DFT results

r2SCAN+rVV10 run on WTaS2Se2 [P3m1, trigonal], under biaxial strain of +0.75% in the (0001) plane finished: ε_⊥ (normal to the (0001) plane) = -0.255 %
r2SCAN run on Ru4GeSi3 [R3, rhombohedral], under biaxial strain of -4.5% in the (0001) plane finished: ε_⊥ (normal to the (0001) plane) = 3.397 %
PBEsol run on TiFe2PbO6 [R3, rhombohedral], under biaxial strain of +1% in the (0001) plane finished: ε_⊥ (normal to the (0001) plane) = -0.986 %
PBE run on Al2NP [R3m], +1.5% biaxial strain in the (0001) plane finished: ε_⊥ (normal to the (0001) plane) = -0.612 %
r2SCAN run on AlCu6Ir [R-3m, rhombohedral], under biaxial strain of -2% in the (0001) plane finished: ε_⊥ (normal to the (0001) plane) = 1.651 %
rev-vdW-DF2 run on PbSiSe3 [R3m], +0.8% biaxial strain in the (0001) plane finished: ε_⊥ (normal to the (0001) plane) = -2.152 %
PBE+D3(BJ) run on BiYTe3 [R3m, rhombohedral], under biaxial strain of -0.8% in the (0001) plane finished: ε_⊥ (normal to the (0001) plane) = 0.620 %
PBE run on InZnNiSb [P3m1, trigonal], under biaxial strain of +0.5% in the (0001) plane finished: ε_⊥ (normal to the (0001) plane) = -0.296 %
PBEsol run on Ga2InScO6 [R3, rhombohedral], under biaxial strain of +1.6% in the (0001) plane finished: ε_⊥ (normal to the (0001) plane) = -1.412 %
PBEsol run on CrF3 (chromium(III) fluoride) [R-3c, rhombohedral], under biaxial strain of +2.4% in the (0001) plane finished: ε_⊥ (normal to the (0001) plane) = -1.525 %
r2SCAN+D3(BJ) run on Nb3ReS4Se4 [P3m1], -1% biaxial strain in the (0001) plane finished: ε_⊥ (normal to the (0001) plane) = 0.295 %
r2SCAN run on Al2VTi3C2 [P3m1, trigonal], under biaxial strain of +2% in the (0001) plane finished: ε_⊥ (normal to the (0001) plane) = -1.104 %